Simulation summary

GeMnZn (P4/nmm) by DFT (r2SCAN) -> mean atomic volume 15.6 Å³ per atom
AuS2Tl (C2/c) by DFT (r2SCAN) -> density ρ 6.81 g/cm^3, energy relative to the most stable decomposition products 64 meV/atom, cohesion energy 3.05 eV per atom
MgI2 (Fd-3m) by DFT-PBEsol -> electron–phonon contribution to dE_g/dT near 300 K (lattice held fixed) -0.747 meV/K, PBEsol high-frequency dielectric constant 4.4, total (electronic + ionic) dielectric constant calculated with PBEsol 7.7, ⟨ħω⟩ of the polar modes (PBEsol) 29 meV
MnRuBr5 (C2) by r2SCAN+U+rVV10 -> density ρ 4.70 g/cm^3, energy relative to the most stable decomposition products 59 meV/atom
NaO4 (C2/m) by hybrid DFT (HSE06) -> E_form -0.39 eV per atom
GaI2La2 (P-3m1) by r2SCAN+rVV10 -> density ρ 5.39 g/cm^3, energy relative to the most stable decomposition products 118 meV/atom, cohesion energy 4.10 eV per atom, D(E_F) 0.46 per eV per atom
CuF4Mn (P21/c) by DFT (r2SCAN) -> E_form -2.38 eV per atom
Co3Pt (I4/mmm) by DFT (r2SCAN) -> E_form -0.07 eV per atom